We ran r2SCAN meta-GGA on MoNb4Ge3 in I4/mcm and found that its electrons per atom (filled shells, Ge 4p) is 2.8 and its band centre from the Fermi level (filled shells, Ge 4p) is -3.87 eV. We ran r2SCAN meta-GGA on Al3Ga3Zr2 in Pmmm and found that its electrons per atom (filled shells, Al 3p) is 2.0 and its band centre from the Fermi level (filled shells, Al 3p) is -4.33 eV. When MgIn12Bi3 in P4/mmm is calculated with r2SCAN meta-GGA, the electrons per atom (filled shells, In 5s) is 1.4, the band centre from the Fermi level (filled shells, In 5s) is -4.47 eV, the electrons per atom (filled shells, In 5p) is 1.7, the band centre from the Fermi level (filled shells, In 5p) is -3.54 eV, the electrons per atom (filled shells, Bi 6s) is 1.8 and the band centre from the Fermi level (filled shells, Bi 6s) is -10.60 eV. When In2La2BaO7 in P4_2/mnm is calculated with r2SCAN meta-GGA, the electrons per atom (filled shells, Ba 5p) is 5.9, the band centre from the valence band top (filled shells, Ba 5p) is -10.97 eV, the electrons per atom (filled shells, La 5d) is 1.2, the band centre from the valence band top (filled shells, La 5d) is -2.11 eV, the electrons per atom (filled shells, La 4f) is 0.2 and the band centre from the valence band top (filled shells, La 4f) is -1.41 eV. We ran r2SCAN+U on kamchatkite (KCu3O9S2Cl) in Pnma and found that its electrons per atom (filled shells, K 3p) is 6.0, its band centre from the valence band top (filled shells, K 3p) is -11.51 eV, its electrons per atom (filled shells, Cu 3d) is 9.2, its band centre from the valence band top (filled shells, Cu 3d) is -3.16 eV, its electrons per atom (filled shells, S 3p) is 1.2 and its band centre from the valence band top (filled shells, S 3p) is -6.63 eV. We ran r2SCAN+rVV10 on U2CeRb3S6 in C2/m and found that its electrons per atom (filled shells, U 5f) is 3.1, its band centre from the valence band top (filled shells, U 5f) is -0.46 eV, its electrons per atom (filled shells, S 3p) is 4.8 and its band centre from the valence band top (filled shells, S 3p) is -3.66 eV. We ran r2SCAN meta-GGA on Ag3Sc3Sb4 in I-43d and found that its electrons per atom (filled shells, Sc 3d) is 1.8, its band centre from the valence band top (filled shells, Sc 3d) is -1.77 eV, its electrons per atom (filled shells, Ag 4d) is 9.7, its band centre from the valence band top (filled shells, Ag 4d) is -5.66 eV, its electrons per atom (filled shells, Sb 5s) is 1.7 and its band centre from the valence band top (filled shells, Sb 5s) is -9.25 eV. We ran r2SCAN meta-GGA on BaAuO2 in P63/mmc and found that its electrons per atom (filled shells, Ba 5p) is 5.9, its band centre from the Fermi level (filled shells, Ba 5p) is -11.19 eV, its electrons per atom (filled shells, Au 5d) is 9.1, its band centre from the Fermi level (filled shells, Au 5d) is -3.48 eV, its electrons per atom (filled shells, O 2p) is 5.1 and its band centre from the Fermi level (filled shells, O 2p) is -2.81 eV. When MnY6Te2 in P-62m is calculated with r2SCAN+rVV10, the electrons per atom (filled shells, Y 4d) is 2.2, the band centre from the Fermi level (filled shells, Y 4d) is -1.59 eV, the electrons per atom (filled shells, Mn 3d) is 5.6, the band centre from the Fermi level (filled shells, Mn 3d) is -2.87 eV, the electrons per atom (filled shells, Te 5s) is 1.6 and the band centre from the Fermi level (filled shells, Te 5s) is -12.67 eV. We ran r2SCAN meta-GGA on MnPd2Pt8 in C2/m and found that its electrons per atom (filled shells, Mn 3d) is 5.5, its band centre from the Fermi level (filled shells, Mn 3d) is -2.83 eV, its electrons per atom (filled shells, Pd 4d) is 9.2, its band centre from the Fermi level (filled shells, Pd 4d) is -2.77 eV, its electrons per atom (filled shells, Pt 5d) is 8.9 and its band centre from the Fermi level (filled shells, Pt 5d) is -3.35 eV. We ran r2SCAN meta-GGA on Re6Ba2S11 in R-3c and found that its electrons per atom (filled shells, Ba 5p) is 6.0, its band centre from the valence band top (filled shells, Ba 5p) is -13.33 eV, its electrons per atom (filled shells, Re 5d) is 5.5, its band centre from the valence band top (filled shells, Re 5d) is -3.66 eV, its electrons per atom (filled shells, S 3p) is 4.6 and its band centre from the valence band top (filled shells, S 3p) is -3.56 eV. We ran r2SCAN meta-GGA on MgCaSi2O6 in C2/c and found that its electrons per atom (filled shells, Si 3p) is 0.9, its band centre from the valence band top (filled shells, Si 3p) is -4.09 eV, its electrons per atom (filled shells, O 2p) is 5.3 and its band centre from the valence band top (filled shells, O 2p) is -2.29 eV. When alpha-ThSi2-type LaGe2 in I4_1/amd is calculated with r2SCAN meta-GGA, the electrons per atom (filled shells, Ge 4p) is 2.7 and the band centre from the Fermi level (filled shells, Ge 4p) is -3.36 eV. We ran r2SCAN meta-GGA on Sn3Ta4Zr2C3 in C2/c and found that its electrons per atom (filled shells, Zr 4d) is 3.1, its band centre from the Fermi level (filled shells, Zr 4d) is -3.23 eV, its electrons per atom (filled shells, Ta 5d) is 3.9, its band centre from the Fermi level (filled shells, Ta 5d) is -3.44 eV, its electrons per atom (filled shells, Sn 5s) is 1.4 and its band centre from the Fermi level (filled shells, Sn 5s) is -8.14 eV. When Ba2Cu6GaAl in R-3m is calculated with r2SCAN meta-GGA, the electrons per atom (filled shells, Ga 4p) is 3.1, the band centre from the Fermi level (filled shells, Ga 4p) is -2.40 eV, the electrons per atom (filled shells, Al 3p) is 3.1 and the band centre from the Fermi level (filled shells, Al 3p) is -2.70 eV. When Mo3W2Ta3 in Pmmm is calculated with r2SCAN meta-GGA, the electrons per atom (filled shells, Ta 5d) is 3.9, the band centre from the Fermi level (filled shells, Ta 5d) is -2.24 eV, the electrons per atom (filled shells, W 5d) is 5.0, the band centre from the Fermi level (filled shells, W 5d) is -2.24 eV, the electrons per atom (filled shells, Mo 4d) is 5.2 and the band centre from the Fermi level (filled shells, Mo 4d) is -2.29 eV.